With ωB97M-V//ωB97X-D3(BJ), we obtain for the formation of InCl2 and GeH3Cl from InCl3 and GeH3 via gas-phase abstraction (remark: this method missed its lab check on activation energies) an activation enthalpy ΔH‡ at 298 K for the doublet pathway from isolated reactants of -4.1 kJ/mol.
Calculations on a slab model of the tetragonal ZrO2 (101) surface (P42/nmc, free-standing, 6 cation layers) (bare slab with 1 Zn replacing surface-layer Zr and 1 oxygen vacancy per 45 Å² in-plane cell, indices in the 3.6 × 3.6 × 5.2 Å basis) with PBEsol on r²SCAN+rVV10 geometries (remark: the same calculation in r2SCAN+rVV10 missed its lab check; the doped film is only metastable; the doped film is only metastable with the dopants in the middle; includes a rearrangement of a face with the dopants in the middle) yield a ΔE_seg from the slab center, negative if favorable of -1.291 eV per Zn.